Simulation summary

HNMe2 adsorbed on bare bixbyite Y2O3(111), not dissociated, surface concentration 0.52E14 cm-2 by RPBE-D3//r2SCAN+rVV10 => energy of adsorption, negative when adsorption is favorable -1.14 eV
InGaZnO4 with an amorphous structure, In atom (neighbours O at 2.07, 2.09, 2.18, 2.23 and 2.59 Å; H at 1.83 Å; nearest metal Ga at 3.11 Å; 1.83 Å from the defect) at interstitial H (charge -1; as H on metal; nearest metals In at 1.8 Å, Zn at 2.0 Å, In at 2.2 Å, In at 2.7 Å and Zn at 2.8 Å) by LAK on r2SCAN geometries (remark: such values missed their lab check, which had only other elements; a learned potential made the glass; usually not the lowest form at this charge; the sign means little, as η is near 1) => ¹¹⁵In quadrupolar coupling constant C_Q 282 MHz, EFG asymmetry parameter η 0.91
otherwise H-covered Ge(001)-2×1, reaction PH2C(CH3)3(g) → PHC(CH3)3* + H* (dissociative adsorption) at the two atoms of one dimer (bare Ge and bare Ge), 2.56 nm² cell by r2SCAN+rVV10 (remark: not checked against measurements) => precursor-state adsorption energy before reaction (negative = bound) -1.51 eV, reaction energy ΔE, separated reactants → product -1.92 eV
amorphous Ga-Zn oxide (Ga:Zn = 1:5), O vacancy (charge +1; the missing O was bonded to 5 Zn; nearest metals Zn at 2.2 Å, Zn at 2.2 Å, Zn at 2.3 Å, Zn at 2.4 Å and Zn at 2.7 Å) by HSE (remark: not checked against measurements; a learned potential made the glass; it may ionize in a larger cell) => energy relative to the average of the states with one more and one fewer electron (positive means this form is never stable) 0.41 eV
fluorinated wurtzite ZnO(10-10), with 11.9 F per nm², ligand transfer F* + AlCl(CH3)2 → CH3* + AlFCl(CH3), which hands CH3 to a top Zn atom (originally bonded to 4 F and 1 O), 1.34 nm² cell by r2SCAN+rVV10 (remark: the surface is metastable, as it has a lower form) => difference in zero-point energy between the transition state and the adsorbed state (TS minus adsorbed) 0.03 eV, ZPVE correction to the saddle-point energy relative to isolated reactants 0.07 eV, zero-point correction to the adsorption energy before reaction 0.04 eV, ΔZPE of reaction (separated reactants → separated products) 0.02 eV
Cu3Ti-type Cu3Sn, orientation-averaged, single crystal, fully diffuse surfaces, a < b by r2SCAN + a Boltzmann size-effect model (remark: not checked against measurements; its bulk resistivity comes from a calculation that missed its lab check) => electrical resistivity at T = 295 K for a square cross-section interconnect line with 5 nm width 25.2 μΩ cm, electrical resistivity at T = 295 K for a square cross-section interconnect line with 10 nm width 15.7 μΩ cm, electrical resistivity at T = 295 K for a square cross-section interconnect line with 20 nm width 10.8 μΩ cm, electrical resistivity at T = 295 K for a square cross-section interconnect line with 50 nm width 7.88 μΩ cm
Gd,Ti-codoped t-Hf0.5Zr0.5O2 (P42/nmc) with 6.25% Gd and 3.12% Ti on the cation sublattice and 1.56% of O sites vacant for charge compensation, stress-free, Zr15Hf14Gd2TiO63 SQS supercell, one configuration by r²SCAN (remark: not checked against measurements) => short lattice constant of the pseudocubic cell 5.098 angstrom, second-longest pseudocubic lattice parameter 5.099 angstrom, maximum pseudocubic lattice parameter 5.192 angstrom
the reaction TiI4* + AlCl2* → AlCl2I* + TiI3* on Al-terminated Al3Ti(110) by harmonic transition-state theory on optB88-vdW//rev-vdW-DF2 (remark: the same calculation in rev-vdW-DF2 missed its lab check on barriers) => log10 of the forward rate constant in site⁻¹ s⁻¹ at 200 °C and unit coverages 9.8, log10 of the forward rate constant in site⁻¹ s⁻¹ at 300 °C and unit coverages 10.2, log10 of the forward rate constant in site⁻¹ s⁻¹ at 400 °C and unit coverages 10.5, log₁₀(k_−1/s⁻¹), reverse step, per site with θ = 1 for each reacting adsorbate, T = 300 °C 8.9
reaction [TiF3(H2O)3]⁺ + F⁻ ⇌ [TiF4(H2O)2] + H2O in aqueous solution by LC-ωPBE-D3(BJ)/SMD//B3LYP-D4 with no outer waters (remark: the same calculation in ωB97M-V/SMD missed its lab check; the method's mean absolute error on like measurements is 8.8 log units) => log10 of the complex formation constant at 25 °C 25.2
Pd(111) slab with a single O-for-Pd substitution at 2.3 Å depth, O moves off-site on relaxation by r2SCAN+rVV10 on rescaled rev-vdW-DF2 geometries (remark: the same calculation in rev-vdW-DF2 missed its lab check on pure metals) => formation energy of substitutional O on the Pd site relative to H2O(g) − H2(g) and Pd(s) 3.13 eV, solute segregation energy (zero at the corresponding site 4.5 Å deep, negative where this site is more stable) -0.20 eV
gallium(III) nitride, Os_Ga defect, spin magnetic moments of 1 and 0 μB in charge states +2 and +1, respectively by r²SCAN (remark: from an extrapolated curve; such barriers missed their lab check, and real ones can be far lower) => classical hole trapping barrier from configuration-coordinate potential energy curves, defect charge +1 before capture 0.02 eV
α-Al2O3 (space group R-3c), C on O's site next to N on O's site, charge -1, C1 symmetry, atom: the defect's C, with 1 N and 4 Al as neighbours by r²SCAN => on-site force constant along the stiffest axis (all other atoms fixed) 36.7 eV/Å², on-site force constant along the intermediate principal axis (all other atoms fixed) 25.5 eV/Å², on-site IFC (softest axis, other atoms fixed) 10.2 eV/Å²
cation-deficient wurtzite GaN with 2.08% of cation sites vacant to compensate Si on 6.25% of cation sites, zero stress, one Ga44Si3N48 special quasirandom structure (SQS), single-domain by r2SCAN+rVV10 (remark: not checked against measurements) => second-order elastic constant C11 357 GPa, second-order elastic constant C12 132 GPa, second-order elastic constant C13 95 GPa, second-order elastic constant C33 394 GPa, second-order elastic constant C44 96 GPa
amorphous SiO2 with 4.1 OH per nm², Si atom (in C7H9O2Si; bonded to 2 O and C, and to O of the surface) of the adsorbed product of the step O-SiPh(OMe)2* + H2O → O-SiPh(OH)(OMe)* + MeOH (earlier: SiPh(OMe)3 binds at O-H and loses OMe as MeOH), coverage 0.69 per nm² by r2SCAN on r2SCAN+rVV10 geometries (remark: one small patch, and a learned potential made the glass; the surface is metastable, as it has a lower form; the product may have lower forms) => net Bader charge of the silicon atom in the ground state 3.10 e, Bader charge on Si in the core-hole state, including the charge of the hole 2.94 e, Bader electron gain ΔN of the adsorbate in response to core ionization (overestimates the transferred charge) 0.20
Ni5Al3 (space group Cmmm), Al on Ni's site paired with one Ni vacancy, with the a axis shorter than b by r2SCAN + transition-state theory with r2SCAN vibrations (remark: this method missed its lab check on diffusion in compounds; a lower path may exist) => base-10 logarithm of the b-axis defect diffusivity in cm²/s at 300 °C -22.1
clean Co(0001), reaction C6H17N2Si* + H2 → SiMe2(NMe2)2 + H* at a full inhibitor layer of bis(dimethylamino)dimethylsilane (bound by SiMe2(NMe2)2 → SiC6H17N2* + ½ H2; 0.7 per nm²), lateral cell area: 1.47 nm² by RPBE//r2SCAN+rVV10 (remark: r2SCAN+rVV10 missed its lab check on layers' densities and losses; a higher saddle may lie on the way; includes a rearrangement of the surface) => activation barrier relative to the adsorbed state 0.52 eV
wurtzite ZnO with Mg on 33.3% of the cation sites, (0001) film at +2% biaxial strain, one quasi-random Zn32Mg16O48 cell by r²SCAN (remark: not checked against measurements) => unit-cell edge length a 3.312 angstrom, c-axis length 5.053 angstrom
H migration toward the Si-terminated (011) face of IrSi from below, axes b < a < c, 1.3 H atoms/nm², from its most stable site up to 2.15 Å deep to that on the surface, no tunneling by RPBE + harmonic transition-state theory on rescaled rev-vdW-DF2 geometries and vibrations (remark: not checked against measurements) => log10 of the rate coefficient in 1/s at 200 °C 8.9, log10 of the rate coefficient in 1/s at 300 °C 9.6, log10 of the rate coefficient in 1/s at 400 °C 10.1
inward hopping of S at the Rh (111) facet, 1.8 S atoms/nm², from the lowest-energy site within 2.15 Å below the surface to the lowest-energy site at a depth of 2.15–4.3 Å by r2SCAN+rVV10 on rescaled rev-vdW-DF2 geometries (remark: not checked against measurements; the slab may have a lower magnetic state; a host atom moved far off its site; the saddle leads to a state with a displaced host atom) => ZPE-uncorrected overall barrier 2.85 eV
Ba-alloyed rock-salt MgO containing 2 Ba in place of Mg per 16 formula units, one quasi-random cell, stress-free, space group Fmm2, pseudocubic axes a ≤ b ≤ c, single domain at 0 K and fixed strain by GGA-PBEsol (remark: not checked against measurements; the rock-salt cell is partly reconstructed; r2SCAN+rVV10 misses the rise in permittivity seen in real (Be,Mg)O films) => differential permittivity along c averaged over fields from −1 to +1 MV/cm 13.3, induced polarization P_ind at E = 1 MV/cm (along c, stiffer polarity) 1.08 μC cm⁻², charged energy density at 1 MV/cm along c, in the less polarisable sense 0.53 J/cm³, change in c-axis polarization on applying 1 MV/cm along c with the softer polarity 1.11 μC cm⁻², Wst at 1 MV/cm (field along the softer of ±c) 0.56 J/cm³
isolated neutral Ga–Hf atom pair, lowest state identified, spin-unrestricted SCF by scalar-relativistic r2SCAN => ⟨S²⟩(R = 2.4 Å) 3.80
OH-terminated m-HfO2(-111) (terminal OH: 2.3 nm⁻², bridging OH: 2.3 nm⁻²), Zr atom (in Cl3Zr; bonded to 3 Cl, and to 3 O of the surface) of reacted ZrCl4 (split into Cl3Zr (on Hf and O) and Cl (on Hf)), surface concentration Γ = 0.76 nm⁻² by HSE06 ΔSCF on r2SCAN+rVV10 geometries (remark: its lab check passed, but had no case like this; its calibration, in a metal, may not carry over; other products may be lower; less sure for a transition metal in a compound) => Zr 3d5/2 XPS binding energy referred to the vacuum level of the surface before adsorption and calibrated to a single measured peak 187.23 eV
dissociative electron attachment to gas-phase SiHClBrI yielding SiHClBr⁻ + I by PBE0-D3(BJ)//ωB97X-D3(BJ) (remark: not checked against measurements) => minimum energy thermochemically required for the reaction at 0 K 0.73 eV
CuCl* dissociation to Cu* and Cl* on the Al-terminated θ-CuAl2(001) surface by rev-vdW-DF2 (remark: this method missed its lab check; the surface itself rearranges; no saddle, as the path falls straight to the products) => ΔE_max of the proposed path vs. adsorbed reactant 0.19 eV, highest energy on the proposed pathway, relative to the vapour-phase reactant -3.13 eV
As dangling bond (backed by one Al, one Ga and one In) near the interface of Al2O3 on As-terminated In0.5Ga0.5As(001), 1.0 Å into the In0.5Ga0.5As from interface 2, the lower As-terminated (001) face of In0.5Ga0.5As against Al2O3, total charge 0, reaction: As-H + HF → As-F + H2 by HISS (remark: one path at one site in one model; an end point may not be fully relaxed; the path dips below its start; not checked against measurements) => initial-state energy EIS referenced to the isolated neutral passivated dangling bond and HF(g) 0.06 eV
elementary step CH3CHOH* + * → CH2CHOH* + H* on Ru(0001) by r2SCAN+rVV10//rev-vdW-DF2 (remark: the same calculation in rev-vdW-DF2 missed its lab check) => ETS − EIS, with the adsorbed reactant as initial state 0.40 eV
elementary step CH3N(CH3)CHC(CH2)O* → CH3N(CH2)CHC(CH2)O* + H* on the Ni-terminated (100) surface of δ-Ni2Si (axes b < a < c) by harmonic transition-state theory on optB88-vdW//rev-vdW-DF2 (remark: the same calculation in rev-vdW-DF2 missed its lab check on barriers) => log10(k1/s⁻¹), forward step, T = 200 °C 3.1, log10(k1/s⁻¹), forward step, T = 300 °C 4.8, log10(k1/s⁻¹), forward step, T = 400 °C 6.1, log₁₀(k_−1/s⁻¹), reverse step, per site with θ = 1 for each reacting adsorbate, T = 300 °C 7.1
clean W(110), NH3 adsorbed on a full inhibitor layer of (dimethylamino)trimethylsilane (bound by SiMe3(NMe2) → SiC5H14N* + ½ H2; 2.0 per nm²), lateral cell area: 1.48 nm² by transition-state theory on r2SCAN+rVV10 (remark: this method missed its lab check on layers' densities and losses; includes a rearrangement of the surface) => log10[k_des,mol (s⁻¹)] at 150 °C 12.8
RhAl (CsCl prototype), Σ3 (112)[1-10] symmetric tilt grain boundary, Ta on Rh site, solute coverage of one atom per 0.87 nm² by GGA-PBEsol (remark: not checked against measurements) => free-surface minus interface segregation energy per solute atom (Rice-Wang, negative = embrittling), with the solute at its as-cleaved surface site 0.66 eV
amorphous In-Ga-Zn oxide (In:Ga:Zn = 1:1:4), O atom (bonded to 3 Zn at 1.86 to 1.88 Å), defect-free, quenched sample 2 by r²SCAN (remark: such values missed their lab check; a learned potential made the glass) => ¹⁷O NMR quadrupolar coupling parameter C_Q 4.63 MHz, EFG asymmetry parameter η 0.45
4H-silicon carbide, P_C–V_C pair, 4H polytype, charge 0, spin 1/2, on the hexagonal site of C and the quasi-cubic site of C, about Cs symmetry, nucleus: Si with 4 C at 1.88 to 1.90 Å, 3.11 Å from the atom with the most spin, mean of 2 alike by DD-PBE0 on HSE06 geometries (remark: this charge is never the stable one) => net spin within the atom's Voronoi cell 0.014 electrons
chlorine at a Σ13 (510)[001] symmetrical tilt grain boundary in body-centered cubic molybdenum, substituted for Mo, areal solute concentration 1.32 atoms/nm² by LAK + Landauer transport (remark: the same calculation in r2SCAN missed its lab check on pure metals' clean boundaries; may not be converged) => increase in resistance-area product over the clean boundary 0.181 fΩ m², Sharvin-corrected specific resistance 0.806 fΩ m², average electron reflection coefficient 49.0 %, conductance per area from the Landauer formula 0.6079 ×10¹⁵ S/m²